Calculated properties

According to HSE, Fe$_4$Ge [I4/m] has a magnetization M of 2.17 μ_B/atom.
According to r²SCAN+SOC, W2Mo3 [I4/mmm] has a near-Fermi-level density of states (DOS, window half-width ≈ 0.2 eV) of 0.480 states/eV per atom.
At the LDA level, a neutral Fe vacancy in FeCo4Al3 [P4/mmm] (32-atom cell, from the pure elements) (remark: doubtful: it includes the strain energy of another functional's geometry) shows a defect formation energy of 2.41 eV.
According to BEEF-vdW, a molybdenum-on-iron substitution (Mo$_{\mathrm{Fe}}$) in FeIr$_3$ [Pm$\bar{3}$m] (25% Mo doping) has a near-Fermi-level density of states (DOS, window half-width ≈ 0.4 eV) of 0.963 states/eV per atom, a spin polarisation of the electronic states near the Fermi level of 11.37 %, a M$_{tot}$ per cell of 10.2 Bohr magnetons and a maximum local spin moment of 2.810 Bohr magnetons.
At the GGA-PBEsol level, a neutral Co vacancy in Mg2Rh5CoB2 [P4/mbm] (40-atom cell, from the pure elements) shows a defect formation energy of 1.09 eV.
According to r²SCAN+SOC, a neutral calcium vacancy (V$_{\mathrm{Ca}}$) (8-fold site) in Ca$_3$Ga$_3$Si [P$\bar{1}$] (supercell size: 28 atoms, reference: pure elements) (remark: doubtful: it includes the strain energy of another functional's geometry) has a defect formation energy of 2.27 eV.
At the r²SCAN level, ScAgZn$_2$ [F$\bar{4}$3m] shows an a-axis length of 6.424 Å, a crystallographic density D$_x$ of 7.105 g/cm^3, an average nearest-neighbor distance ⟨d$_{NN}$⟩ of 2.782 Å and a shortest interatomic distance d$_{min}$ of 2.782 Å.
According to GGA-PBEsol, a strontium-on-potassium substitution (Sr$_{\mathrm{K}}$) in cubic perovskite KVF$_3$ (1-in-8 replacement) (remark: not the ground state) has a M$_{tot}$ per cell of 24.93 Bohr magnetons and a maximum local spin moment of 2.413 Bohr magnetons.
According to r²SCAN, a gold-on-platinum substitution (Au$_{\mathrm{Pt}}$) in Ca$_2$RhPt$_3$ [R$\bar{3}$m] (1-in-12 replacement) has an a-axis length of 5.403 Å, a cell length c of 13.16 Å, a mean distance between the dopant and its 6 nearest neighbours of 2.727 Å and a change in cell volume per atom of 0.775 %.
At the r²SCAN level, a (10$\bar{1}$0)-oriented Mg$_2$Pd$_3$Sn surface [P$\bar{3}$m1] (film thickness 11.7 Å) shows an average nearest-neighbor distance ⟨d$_{NN}$⟩ of 2.675 Å, a slab thickness between the outermost nuclei of 10.27 Å and a shortest interatomic distance d$_{min}$ of 2.558 Å.
According to TASK, a (101)-oriented Rb$_2$TeBr$_6$ surface [I4/m] (film thickness 6.2 Å) has an electron affinity χ of 3.19 eV.
According to r²SCAN, a (10$\bar{1}$0)-oriented TaAu$_5$ surface [P$\bar{6}$2m] (film thickness 8.5 Å) has an E$_{vac}$ − E$_F$ of 5.22 eV.